cubic BaTiO3 (Pm-3m), +1.5% uniaxial strain along [111] by DFT-LDA → elastic strain energy 2.887 meV/atom, uniaxial stress (tension positive) 4.960 GPa
ScZnInO$_4$ (R3m), under biaxial strain of +3% in the (0001) plane by SevenNet-l3i5 (machine-learned potential) → elastic strain energy 18.85 meV/atom, mean in-plane stress σ$_∥$ (positive = tensile) 7.251 GPa